Calculated properties

compound; symmetry; system; method; remark; result
gas-phase reaction SnH3(NEt2) → SnH2 + HNEt2; -; -; PBE0-D3(BJ); -; "imaginary frequency of the transition state (absolute value) 1330 1/cm; length of the Sn-H bond being cleaved at the first-order saddle point 1.773 Å; length of the Sn-N bond being cleaved at the first-order saddle point 2.178 Å; d(N-H) of the forming bond in the transition state 1.636 Å"
electron-impact ion-pair formation from gas-phase CH₂OH giving HCHO⁺ and H⁻; -; parent molecule: hydroxymethyl radical; B2GP-PLYP-D3(BJ)//ωB97X-D3(BJ); not checked against measurements; thermodynamic threshold energy at 0 K 11.53 eV
oxygen vacancy near the a-SiO₂/a-InGaZnO₄ interface (model 2); -; 1.8 Å into the amorphous SiO2 from interface 2, at a site bonded to 1 In + 1 Si; TASK; "one site in one model; not converged with the cell's size; the same calculation in HSE06 missed its lab check"; effective electron correlation energy, U_eff, of the defect in charge state +1 -1.18 eV
slab model of the orthorhombic Pca21 Hf₀.₅Zr₀.₅O₂ (100) surface (free-standing, 6 cation layers); -; polar axis c, Hf and Zr in alternate planes, with 3 H2O taken up on each face per 26 Å² cell; r2SCAN+rVV10; not checked against measurements; "total energy referenced to the bulk monoclinic (P21/c) crystal and isolated H₂O molecules at T = 0 K -102.8 meV per cation; E_rel of the parent crystal (reference: bulk monoclinic P21/c) 38.7 meV per cation"
gas-phase reaction Hf(MeCp)2Me(OMe) → Hf(MeCp)2(OMe) + Me; -; -; a collision-limit estimate on r2SCAN-D4//PBE0-D3(BJ); not checked against measurements; "upper limit of log10 k∞ (k∞ in s⁻¹) at 200 °C -9.0; upper limit of log10 k∞ (k∞ in s⁻¹) at 300 °C -4.2; upper limit of log10 k∞ (k∞ in s⁻¹) at 400 °C -0.9"
the gas-phase reaction SbH2(NEtMe) → SbH2 + NEtMe; -; -; a collision-limit estimate on PBE0-D3(BJ); not checked against measurements; "upper limit of log10 k∞ (k∞ in s⁻¹) at 200 °C -2.2; upper limit of log10 k∞ (k∞ in s⁻¹) at 300 °C 1.4; upper limit of log10 k∞ (k∞ in s⁻¹) at 400 °C 4.0"
hydroxylated bixbyite In2O3(111), with 3.4 bridging OH per nm²; -; reaction O-H* + Hf(NMe2)4 → O-Hf(NMe2)3* + HNMe2 (first ligand exchange), 1.78 nm² cell; transition-state theory on r2SCAN+rVV10; "this method missed its lab check on barriers; a barrierless path may exist; a lower path may exist; the products lie above the transition state"; "log10(k/s⁻¹) from the adsorbed state at 100 °C 11.9; log10(k/s⁻¹) from the adsorbed state at 200 °C 12.1"
gas-phase reaction CH3CH(CH3)NH2 → CH3CHCH2 + NH3; -; -; optB88-vdW//PBE0-D3(BJ); the same calculation in ωB97M-V missed its lab check on main-group barriers; activation enthalpy of an individual reaction step at 298 K 265.4 kJ/mol
one added water molecule (whole or as two hydroxyls) in amorphous In-Ga oxide (In:Ga = 2:1); -; at a site beside a void where it rests at charge 0 as two hydroxyls, with O bonded to Ga at 1.86 Å, In at 2.16 Å, and O bonded to Ga at 1.87 Å, In at 2.17 Å, Fermi level at the conduction band minimum, against water vapour; DFT-HSE06; "a learned potential made the glass; not checked against measurements, and a related check on crystals missed; without dispersion; one site in one model"; formation energy in charge state 0 -0.65 eV
Nb; #229; unsupported 1.15-nm-thick nanosheet with (111) faces, made, 12 atomic layers, 300 K, current along [1-21]; RPBE on rescaled r2SCAN geometries; "not checked against measurements; functionals differ widely on its moments"; "width-normalised Sharvin conductance GSh/W 7.20 G₀/nm; ballistic conductance per unit area 0.482 ×10¹⁵ S/m²; conductance per unit cross section relative to bulk in the ballistic limit 0.261; σ/σ_bulk in the constant relaxation time approximation with τ = τ_bulk 0.0967"
amorphous SiO₂ with 4.1 OH per 100 Å² of surface; -; "(cyclopentadienyl)tris(dimethylamido)hafnium adsorbed on a full inhibitor layer of pivalic acid (bound by tBuCOOH + OH* → C5H9O2* + H2O; 2.8 per nm²), 1.45 nm² cell, gas at 10 Pa"; transition-state theory on r2SCAN+rVV10; "not checked against measurements; one patch of a glass that a learned potential made; the slab has a lower form; with estimated vibrations"; common logarithm of the fraction of sites occupied by the intact molecule at equilibrium at 250 °C, disregarding reactions -7.5
amorphous SiO₂ sandwiched between Ru(0001) electrodes with 1.1 additional O atoms/nm²; -; "O atom (bonded to 2 Si at 1.66 to 1.67 Å and 1 Ru at 2.44 Å; 2.5 Å into the amorphous SiO2 from the electrode's outer plane) in a stack"; LAK ΔSCF on r2SCAN geometries; "atoms' shifts narrowly missed their lab check; one small model of the interface; the oxide's binding energies are probably too high"; O 1s binding energy relative to the Fermi level, calibrated to one measured line 532.27 eV